DFT results

Formula, Symmetry, System, Theory, Result
Sb4SSeTe4, Cm, "sheet, 1 layer", PBE0@PBE, theoretical band gap Eg 1.8 eV
A15 GaNb₃, -, "neutral missing gallium atom, supercell of 32 atoms", GGA-PBE, average outward movement of the atoms coordinating the defect site 0.003 Å; greatest distance moved by any host atom 0.015 Å
C (carbon), Fd3̄m, "boron substitutional, on 1 of 54 sublattice sites", GGA-PBE, length of lattice vector a 3.575 Å; average distance from the impurity site to the 4 nearest atoms 1.587 Å; relative change in volume per atom 0.589 %
AuCuAl2, P21/m, "(001) surface, 6.3 Å film", GGA-PBEsol, E_surf 1.6 J/m^2